DFT results

When monoclinic barium hafnium nitride (BaHf9N12) [C2/m] is calculated with r2SCAN+rVV10, the average volume per atom is 14.5 Å3/atom.

We ran r2SCAN meta-GGA on Nb6AlBi [P4/mmm] and found that its average volume per atom is 19.8 Å3/atom.